Simulation summary

formula & case & functional & remark & integrated s spin density within the atom's PAW sphere [electrons] & p contribution to the atom's net spin in its projector augmented-wave (PAW) sphere [electrons] & on-site d spin population (PAW sphere) [electrons] \\
\hline
a-InGaZnO₄ (low density, 4.75 g/cc) & In atom (neighbours O at 2.06, 2.16 and 2.18 Å; H at 1.97 Å; nearest metal Zn at 2.80 Å; 1.59 Å from the defect) with the most spin in its sphere at an O vacancy holding one H (charge 0; as H on metal; the missing O was bonded to 2 In and 1 Zn; nearest metals In at 1.6 Å, Zn at 2.4 Å, In at 2.4 Å, Ga at 3.0 Å and In at 3.7 Å) & HSE06 on r²SCAN geometries & a learned potential made the glass; it may ionize in a larger cell; this form is never the stable one in HSE06 & 0.105 & 0.063 & 0.012 \\
amorphous In-Ga-Zn oxide (In:Ga:Zn = 1:1:4) & In atom (neighbours O at 2.06, 2.08 and 2.08 Å; nearest metal In at 3.27 Å; 2.82 Å from the defect) with the most spin in its sphere at an O vacancy holding one H (charge 0; as H on metal; the missing O was bonded to 1 Ga and 2 Zn; nearest metals Ga at 1.9 Å, Zn at 2.0 Å, Zn at 2.3 Å, In at 2.8 Å and Zn at 3.5 Å) & HSE06 on r²SCAN geometries & a learned potential made the glass; it may ionize in a larger cell; this form is never the stable one in HSE06 & 0.173 & 0.081 & 0.006 \\
amorphous gallium-zinc oxide (2:1 Ga:Zn) & Ga atom (neighbours O at 1.86, 1.87 and 1.87 Å; nearest metal Ga at 2.75 Å; 1.97 Å from the defect) with the most spin in its sphere at an O vacancy holding one H (charge 0; as H on metal; the missing O was bonded to 3 Ga; nearest metals Ga at 1.7 Å, Ga at 2.0 Å, Ga at 2.0 Å, Zn at 3.5 Å and Ga at 3.5 Å) & HSE06 on r²SCAN geometries & a learned potential made the glass; this form is never the stable one in HSE06 & 0.113 & 0.099 & 0.008 \\